Computed values

gas-phase reaction Co(SiH3)(CO)4 → Co(CO)4 + SiH3; PBE0-D3(BJ); d(Co-Si) to the leaving ligand in the reactant: 2.325 Å; Σ(Wiberg-Mayer bond orders) to the leaving ligand: 0.50; relaxed stretching force constant of the bond being broken: 141 N/m; Q_Bader(L), L = leaving ligand, reactant geometry: 0.28 e; electronic bond dissociation energy without fragment relaxation: 247 kJ/mol